Simulation summary

crystal, case, method, remark, O 1s BE shift (initial state only) vs. mean O BE of the defect-free film [eV], change in the atom's initial-state O 1s binding energy on introducing the defect [eV]
low-density amorphous InGaZnO4 (4.75 g/cm³), "O atom (bonded to 2 In and 1 Zn; 3.05 Å from the defect) at interstitial H (charge +1; as a hydroxyl; nearest metals Zn at 2.3 Å, Zn at 2.4 Å, In at 2.6 Å, Zn at 2.7 Å and Ga at 2.9 Å)", DFT-r2SCAN, "not checked against measurements; a learned potential made the glass; without the cell's charged background, about 0.2 eV higher per unit of positive charge; with the core hole its sign may differ", -0.15, 0.22